Simulation summary

Q: What does MS-B86bl give for chalcopyrite CuAlSe2 (I-42d) (+3% biaxial strain in the (100) plane)?
A: The average electron effective mass is 0.13 m_0.

Task: estimate the WC result for C20F14N4 (P-1) (at 3 GPa) (remark: doubtful).
Answer: average electron effective mass 4.89 m_0

Task: estimate the PBEsol result for potassium tetrachloroaurate (KAuCl4) (No. 14).
Answer: average electron effective mass 0.85 m_0

Q: What does r2SCAN give for KFeF6 (No. 148) (lattice parameters set to KOsF6 values) (remark: doubtful)?
A: The average electron effective mass is 6.31 m_0.

Q: What does PBEsol give for Ba2AgSbO6 (No. 87) (uniaxial strain ε = +2.4% along [001]) (remark: doubtful)?
A: The average electron effective mass is 1.82 m_0.

Q: What does PBEsol give for In2Al5As6P (R3m) (remark: doubtful)?
A: The average electron effective mass is 0.08 m_0.

Task: estimate the HSE06 result for Pb2ScBiO6 (No. 148) (uniaxial strain ε = -0.75% along [0001]).
Answer: average electron effective mass 0.53 m_0

Q: What does mBJ give for ScInO3 (No. 10)?
A: The average electron effective mass is 0.83 m_0.

Q: What does LDA give for MgK2SiTeSe3 (No. 8)?
A: The average electron effective mass is 0.47 m_0.

Task: estimate the PBEsol result for BaSrLaTaO6 (No. 8) (uniaxial strain ε = +1.5% along [001]).
Answer: average electron effective mass 0.87 m_0

Task: estimate the r2SCAN+D3(BJ) result for HP1-silicon disulfide (No. 14) (+3.6% [010]/[100] shear strain).
Answer: average electron effective mass 0.56 m_0

Q: What does PBEsol give for a two-dimensional structure of Sb4SSeTe4?
A: The average electron effective mass is 0.11 m_0.

Task: estimate the LDA+U result for RbTiPO5 (No. 33) (at a pressure of 2.5 GPa) (remark: doubtful).
Answer: average electron effective mass 2.16 m_0

Task: estimate the PBEsol result for Sr2SnS3 (No. 12) (remark: doubtful).
Answer: average electron effective mass 0.45 m_0

Q: What does r2SCAN give for Au2GaAsSe4 (No. 82)?
A: The average electron effective mass is 0.28 m_0.

Task: estimate the r2SCAN result for calcium nitride chloride (Ca2NCl) (No. 166).
Answer: average electron effective mass 0.58 m_0

Q: What does PBEsol give for KSeO4 (P-1) (+0.75% uniaxial strain along [100])?
A: The average electron effective mass is 1.40 m_0.

Q: What does r2SCAN give for lithium hexafluoroplumbate (Li2PbF6) (No. 162)?
A: The average electron effective mass is 0.90 m_0.

Q: What does r2SCAN give for BeCdZn2TeSe3 (No. 6)?
A: The average electron effective mass is 0.13 m_0.

Q: What does r2SCAN give for Cs4Pb4I3Cl9 (Pm)?
A: The average electron effective mass is 0.90 m_0.

Q: What does rev-vdW-DF2 give for Ba2SnI6 (No. 166)?
A: The average electron effective mass is 0.46 m_0.

Task: estimate the r2SCAN-L result for CaMg5Se6 (C2/m) (+1.6% biaxial strain in the (100) plane, other dimensions held).
Answer: average electron effective mass 0.37 m_0

Task: estimate the rMGGAC result for NaGeBiTe3 (No. 156).
Answer: average electron effective mass 0.27 m_0

Task: estimate the PBEsol result for SnSi3O8 (No. 71) (uniaxial strain ε = -2.25% along [100]).
Answer: average electron effective mass 0.36 m_0